{"formula": "rhombohedral Ba1 Cl6 K1 Rb1 Sr1", "sg": "No. 146", "xc": "DFT (LDA)", "hole conductivity effective mass (directional harmonic mean) [m_0]": 1.391}
{"formula": "trigonal Ge1 Na1 P1", "sg": "No. 156", "xc": "DFT-r2SCAN", "hole conductivity effective mass (directional harmonic mean) [m_0]": 0.466}
{"formula": "cubic B1 O4 Rb1 Ti1", "sg": "No. 216", "xc": "SCAN", "remark": "doubtful", "hole conductivity effective mass (directional harmonic mean) [m_0]": 1.553}
{"formula": "Ca4SeTe3", "sg": "Cmmm", "xc": "TASK", "hole conductivity effective mass (directional harmonic mean) [m_0]": 0.428}
{"formula": "monoclinic Mg1 Se3 Sn2 Te1 Zn1", "sg": "No. 8", "xc": "DFT-HSE06", "hole conductivity effective mass (directional harmonic mean) [m_0]": 0.288}
{"formula": "tetragonal In1 Li1 S2", "sg": "No. 141", "xc": "MS2", "remark": "doubtful", "hole conductivity effective mass (directional harmonic mean) [m_0]": 0.690}
{"formula": "Sc2SSe2", "sg": "Immm", "xc": "DFT (LDA)", "remark": "doubtful: the gap is so narrow that the bands may be inverted", "hole conductivity effective mass (directional harmonic mean) [m_0]": 0.284}
{"formula": "SnPtS4", "sg": "Imma", "xc": "DFT (LDA)", "hole conductivity effective mass (directional harmonic mean) [m_0]": 0.592}
{"formula": "monoclinic As1 Bi1 P2 Sn2 Zn2", "sg": "No. 5", "xc": "HISS", "hole conductivity effective mass (directional harmonic mean) [m_0]": 0.142, "ΔE_mix vs. C2 Zn₂Sn₂P₃As and C2 Zn₂Sn₂Bi₃As [meV per atom]": 44.76}
{"formula": "trigonal Mg1 Se2 Te2 Zn3", "sg": "No. 156", "xc": "vdW-DF2", "remark": "doubtful: the gap is so narrow that the bands may be inverted", "hole conductivity effective mass (directional harmonic mean) [m_0]": 0.162}
{"formula": "triclinic Cd2 Mg1 Te6 Zn3", "sg": "No. 1", "xc": "DFT (LDA)", "hole conductivity effective mass (directional harmonic mean) [m_0]": 0.210}
{"formula": "tetragonal Pb4 S5 Zn1", "sg": "No. 119", "xc": "r²SCAN+rVV10", "hole conductivity effective mass (directional harmonic mean) [m_0]": 0.655}
{"formula": "orthorhombic Br1 Cl3 Na4", "sg": "No. 38", "xc": "DFT-PBEsol", "remark": "doubtful", "hole conductivity effective mass (directional harmonic mean) [m_0]": 2.535}
{"formula": "rhombohedral O6 Pb3 Si1", "sg": "No. 148", "xc": "TASK", "remark": "doubtful", "hole conductivity effective mass (directional harmonic mean) [m_0]": 0.965}
{"formula": "monoclinic Be1 Mg2 Te3", "sg": "No. 9", "xc": "DFT-PBEsol", "hole conductivity effective mass (directional harmonic mean) [m_0]": 0.412, "G_VRH [GPa]": 17.15, "Hill-averaged Young's modulus [GPa]": 45.37, "polycrystalline Poisson's ratio ν (Hill average)": 0.323, "longitudinal sound speed in the polycrystalline material [km/s]": 3.956}
{"formula": "monoclinic Cd3 Pb1 Se6 Zn2", "sg": "No. 8", "xc": "DFT-HSE06", "remark": "doubtful", "hole conductivity effective mass (directional harmonic mean) [m_0]": 1.147}
{"formula": "C2BiO3", "sg": "C2/m", "xc": "DFT (LDA)", "hole conductivity effective mass (directional harmonic mean) [m_0]": 0.683}
{"formula": "In2GaAl2Sb5", "sg": "R3m", "xc": "DFT-r2SCAN", "remark": "doubtful: the gap is so narrow that the bands may be inverted", "hole conductivity effective mass (directional harmonic mean) [m_0]": 0.078}
{"formula": "AuBiO2", "sg": "C2/m", "xc": "DFT-HSE06", "hole conductivity effective mass (directional harmonic mean) [m_0]": 1.378, "G_VRH [GPa]": 19.11, "Hill-averaged Young's modulus [GPa]": 50.16, "polycrystalline Poisson's ratio ν (Hill average)": 0.313, "longitudinal sound speed in the polycrystalline material [km/s]": 2.670, "polycrystalline transverse sound velocity [km/s]": 1.394}
{"formula": "tetragonal Ba1 S5 Sr4", "sg": "No. 139", "xc": "r²SCAN+D4", "hole conductivity effective mass (directional harmonic mean) [m_0]": 0.581}
{"formula": "tetragonal Ag2 Sr1 Te2", "sg": "No. 139", "xc": "revTPSS", "hole conductivity effective mass (directional harmonic mean) [m_0]": 0.428}
{"formula": "hexagonal As1 Cs4 Na2 P1", "sg": "No. 187", "xc": "r²SCAN+D3(BJ)", "hole conductivity effective mass (directional harmonic mean) [m_0]": 2.631}
{"formula": "orthorhombic Cd1 S1 Te3 Zn3", "sg": "No. 38", "xc": "DFT-PBEsol", "hole conductivity effective mass (directional harmonic mean) [m_0]": 0.194, "G_VRH [GPa]": 22.24, "Hill-averaged Young's modulus [GPa]": 58.46, "maximum zone-centre vibrational frequency of the computational cell [cm-1]": 271.8, "ΔE_mix vs. Amm2 CdZn₃S₄ and Amm2 CdZn₃Te₄ [meV per atom]": 15.97, "polycrystalline Poisson's ratio ν (Hill average)": 0.315}
{"formula": "monoclinic Ca1 Cd1 Cl2 O2 Pb1", "sg": "No. 8", "xc": "mBJ", "remark": "doubtful", "hole conductivity effective mass (directional harmonic mean) [m_0]": 2.469}